DFT results

Q: What does r²SCAN-D4//ωB97X-D3(BJ) give for the gas-phase dissociative ionization e⁻ + TiCl3(NH2) → TiCl3 + NH2⁺ + 2 e⁻ (remark: not checked against measurements)?
A: The thermochemical threshold energy at 0 K is 14.58 eV.

Task: estimate the B2GP-PLYP-D3(BJ)//ωB97X-D3(BJ) result for the gas-phase dissociative ionization e⁻ + WO2H(OiPr) → W(O)H(OiPr) + O⁺ + 2 e⁻ (remark: not checked against measurements).
Answer: thermochemical threshold energy at 0 K 21.31 eV

Q: What does B2GP-PLYP-D3(BJ)//ωB97X-D3(BJ) give for the gas-phase ion-pair formation e⁻ + ZrCp(NH2)3 → ZrCp(NH2)2⁺ + NH2⁻ + e⁻ (remark: not checked against measurements)?
A: The thermochemical threshold energy at 0 K is 8.97 eV.

Q: What does B2GP-PLYP-D3(BJ)//ωB97X-D3(BJ) give for dissociative electron attachment to gas-phase SiHCl3 yielding Cl⁻ and SiHCl2 (remark: not checked against measurements)?
A: The thermochemical threshold energy at 0 K is 1.14 eV.